{"compound": "the aqueous cleavage of the Al-O bond of [Al(OH)3-OSi(OH)3]⁻ (a cluster model of a silicate of Al) by F⁻", "system": "3 further explicit waters, etchant at 1 mol/L, a path on which the metal first binds the new group", "method": "ωB97M-V/SMD//B3LYP-D4", "remark": "this method missed its lab check; continuum solvation is poor at so high a charge; the metal has fewer neighbors than in many solids, so may react far more easily than its film; the metal may hold too few waters; ωB97M-V's barriers on metals are below measured ones; forms with a further bridge, which can be much lower, were left out", "gas-phase electronic part of the Gibbs energy barrier at 25 °C [kJ/mol]": 176.9, "continuum solvation part of the Gibbs energy barrier at 25 °C [kJ/mol]": -206.6, "zero-point part of the Gibbs energy barrier at 25 °C [kJ/mol]": 15.5, "thermal enthalpy part of the Gibbs energy barrier at 25 °C [kJ/mol]": -6.5, "entropic (-TΔS) part of the Gibbs energy barrier at 25 °C [kJ/mol]": 71.8}
{"compound": "gas-phase dissociative electron attachment e⁻ + Mo(NtBu)2Br → Mo(NtBu)2 + Br⁻", "method": "ωB97M-V//ωB97X-D3(BJ)", "remark": "not checked against measurements; a ground state's spin is unsure", "thermochemical threshold energy at 0 K [eV]": 0.85}
{"compound": "Nb", "space_group": "#229", "system": "substitutional zinc (ZnNb)", "method": "PBEsol", "remark": "this method makes the host too soft in shear; this method missed its lab check", "change in formation energy at a hydrostatic volume change of -1.5% [meV]": -64, "change in formation energy at a hydrostatic volume change of +1.5% [meV]": 58, "change in formation energy at -2% biaxial strain in the (110) plane [meV]": -59, "change in formation energy at +2% biaxial strain in the (110) plane [meV]": 42, "change in formation energy at -1% strain under uniaxial stress along [100] [meV]": -17, "change in formation energy at +1% strain under uniaxial stress along [100] [meV]": 8}
{"compound": "reactant complex of the gas-phase reaction Ru(cyclo[CHCHCHCHN])(EtCp) + C6H5OH → Ru(OC6H5)(EtCp) + cyclo[CHCHCHCHNH]", "system": "singlet; second reactant: a molecular model of a phenolic hydroxyl; surface modeled: an oxidised carbon mask, or a resist", "method": "r2SCAN-D4//ωB97X-D3(BJ)", "remark": "not checked against measurements", "enthalpy at 298 K relative to the separated reactants [kJ/mol]": -51.7}